| formula | case | theory | remark | result |
|---|---|---|---|---|
| Si(111) surface with each topmost Si atom bonded to one H atom | etch step (*Si)Ge(OH)3 + HCl(g) → *SiH + GeCl(OH)3(g) (HCl breaking the last Ge-Si back bond), 1.15 nm² surface cell | transition-state theory on r2SCAN+rVV10 | this method missed its lab check on barriers | log10 of the rate of crossing the barrier in s⁻¹ (from the gas at 1 Torr, per free site, 25 °C) -18.3; log10 of the rate of crossing the barrier in s⁻¹ (from the gas at 1 Torr, per free site, 250 °C) -9.8; log10 of the rate of crossing the barrier in s⁻¹ (from the gas at 1 Torr, per free site, 600 °C) -5.2; log10 of the rate constant of crossing the barrier in s⁻¹ (from the adsorbed state, 25 °C) -15.1; log10 of the rate constant of crossing the barrier in s⁻¹ (from the adsorbed state, 250 °C) -3.6; log10 of the rate constant of crossing the barrier in s⁻¹ (from the adsorbed state, 600 °C) 2.6 |
| amorphous SiO₂ with an OH coverage of 4.1 nm⁻² | etch step (*O)3Si(OH) + HF(g) → (*O)3SiF + H2O(g) (HF replacing OH, with a neighbouring group of the surface as the proton's relay), initial Si site coordination: 4 O at 1.60/1.63/1.64/1.64 Å, A_cell = 1.45 nm² | transition-state theory on HSE06-D3(BJ)//r2SCAN+rVV10 | r2SCAN+rVV10 missed its lab check on barriers; one patch of a glass that a learned potential made; one site of one small amorphous model; the surface is metastable, as it has a lower form | log10 of the rate of crossing the barrier in s⁻¹ (from the gas at 1 Torr, per free site, 25 °C) -16.2; log10 of the rate of crossing the barrier in s⁻¹ (from the gas at 1 Torr, per free site, 250 °C) -8.6; log10 of the rate of crossing the barrier in s⁻¹ (from the gas at 1 Torr, per free site, 600 °C) -4.6; log10 of the rate constant of crossing the barrier in s⁻¹ (from the adsorbed state, 25 °C) -14.3; log10 of the rate constant of crossing the barrier in s⁻¹ (from the adsorbed state, 250 °C) -3.1; log10 of the rate constant of crossing the barrier in s⁻¹ (from the adsorbed state, 600 °C) 2.8 |
| Si₀.₅Ge₀.₅(100)-(2×1) surface, each dimer atom capped by one H | etch step (*Ge)2(*GeH)SiH + Cl2(g) → (*Ge)2SiHCl + *GeHCl (Cl2 breaking the Si-Ge dimer bond), Si site with initial d(Si–H) = 1.49 Å and d(Si–Ge) = 2.38, 2.39, 2.44 Å, 1.22 nm² supercell | transition-state theory on r2SCAN+rVV10 | this method missed its lab check on barriers; a lower path may exist; one random arrangement of the alloy | log10 of the rate of crossing the barrier in s⁻¹ (from the gas at 1 Torr, per free site, 25 °C) 1.4; log10 of the rate of crossing the barrier in s⁻¹ (from the gas at 1 Torr, per free site, 250 °C) 2.1; log10 of the rate of crossing the barrier in s⁻¹ (from the gas at 1 Torr, per free site, 600 °C) 2.6; log10 of the rate constant of crossing the barrier in s⁻¹ (from the adsorbed state, 25 °C) 7.5; log10 of the rate constant of crossing the barrier in s⁻¹ (from the adsorbed state, 250 °C) 9.6; log10 of the rate constant of crossing the barrier in s⁻¹ (from the adsorbed state, 600 °C) 10.7 |
| Ge(100)-2×1 covered by SH and H (one each per dimer), same-side SH arrangement along the dimer row | reaction S-H* + MoO2Cl2 → S-MoO2Cl* + HCl (first ligand exchange), 1.28 nm² surface cell | transition-state theory on HSE06-D3(BJ)//r2SCAN+rVV10 with a ωB97M-V cluster correction | r2SCAN+rVV10 missed its lab check on barriers | log10 of the rate of crossing the barrier in s⁻¹ (from the gas at 1 Torr, per free site, 100 °C) -1.4; log10 of the rate of crossing the barrier in s⁻¹ (from the gas at 1 Torr, per free site, 200 °C) -1.2; log10 of the rate of crossing the barrier in s⁻¹ (from the gas at 1 Torr, per free site, 300 °C) -1.0; log10 of the rate of crossing the barrier in s⁻¹ (from the gas at 1 Torr, per free site, 400 °C) -0.9; log10 of the rate constant of crossing the barrier in s⁻¹ (from the adsorbed state, 100 °C) 2.1; log10 of the rate constant of crossing the barrier in s⁻¹ (from the adsorbed state, 200 °C) 4.2 |
| F/NH-terminated β-Si₃N₄(0001) (6.0 F/nm², 6.0 NH/nm²) | etch step (*N)2(*NH)SiF + H2O(g) → (*N)2SiF(OH)···*NH2 (H2O adding across the Si-N back bond (to *NH)), 1.50 nm² surface cell | transition-state theory on RPBE//r2SCAN+rVV10 | r2SCAN+rVV10 missed its lab check on barriers | log10 of the rate of crossing the barrier in s⁻¹ (from the gas at 1 Torr, per free site, 25 °C) -29.9; log10 of the rate of crossing the barrier in s⁻¹ (from the gas at 1 Torr, per free site, 250 °C) -16.3; log10 of the rate of crossing the barrier in s⁻¹ (from the gas at 1 Torr, per free site, 600 °C) -9.0 |
| bare Si(001)-2×1 surface | reaction GeH4(g) → GeH3* + H* (dissociative adsorption; GeH3 goes to the Si atom and H to the As atom) at the two atoms of one dimer (bare Si and bare As), 2.36 nm² surface cell | transition-state theory on rev-vdW-DF2//r2SCAN+rVV10 | r2SCAN+rVV10 missed its lab check on barriers; a lower path may exist | log10 of the rate of crossing the barrier in s⁻¹ (from the gas at 1 Torr, per free site, 400 °C) -1.1; log10 of the rate of crossing the barrier in s⁻¹ (from the gas at 1 Torr, per free site, 600 °C) 0.0; log10 of the rate of crossing the barrier in s⁻¹ (from the gas at 1 Torr, per free site, 800 °C) 0.7; log10 of the rate of crossing the barrier in s⁻¹ (from the gas at 1 Torr, per free site, 1000 °C) 1.3 |
| unpassivated AlN(101̄0) surface | etch step CH3F(g) → CH3 (on 1 N) + F (on 1 Al) (CH3F breaking its C-F bond), 0.93 nm² surface cell | transition-state theory on rev-vdW-DF2//r2SCAN+rVV10 | not checked against measurements | log10 of the rate of crossing the barrier in s⁻¹ (from the gas at 1 Torr, per free site, 250 °C) 3.1; log10 of the rate of crossing the barrier in s⁻¹ (from the gas at 1 Torr, per free site, 600 °C) 3.2; log10 of the rate constant of crossing the barrier in s⁻¹ (from the adsorbed state, 25 °C) 0.3; log10 of the rate constant of crossing the barrier in s⁻¹ (from the adsorbed state, 250 °C) 5.6; log10 of the rate constant of crossing the barrier in s⁻¹ (from the adsorbed state, 600 °C) 8.5 |